{"compound": "In7PAs6", "space_group": "R3", "system": "V(In)× center (site 1 of 3), pure-element reservoirs, 28-atom supercell", "method": "revTPSS", "remark": "doubtful: it includes the strain energy of another functional's geometry", "ΔEf [eV]": 3.4}